Calculations on Ru5Pt [P-6m2] with r2SCAN yield a formation energy of 0.01 eV/atom. With PBEsol, we obtain for RhAu8 [I4/mmm] a formation energy of 0.05 eV/atom. Calculations on Ti4CrPd3 [P4/mmm] with GAM (remark: doubtful: it includes the strain energy of another functional's geometry) yield a formation energy of -0.23 eV/atom. Calculations on a free-standing 2D crystal of Ta2Te3 [C2/m] (1 monolayer) with HSE06+D3(BJ) (remark: doubtful: it includes the strain energy of another functional's geometry) yield a formation energy of -0.24 eV/atom. Calculations on ScMo2Al4 [I4/mmm] with LDA (remark: doubtful: it includes the strain energy of another functional's geometry) yield a formation energy of -0.36 eV/atom. With SOGGA11, we obtain for Sr3Zn3CdIn2Ga6 [C2] (remark: doubtful: it includes the strain energy of another functional's geometry) a formation energy of -0.35 eV/atom. Calculations on Zr8Zn4In3Ga [Immm] with PBEsol yield a formation energy of -0.35 eV/atom. Calculations on a free-standing 2D crystal of Cu2HfSe3 [P2_1/m] (1 monolayer) with rVV10 yield a formation energy of -0.55 eV/atom.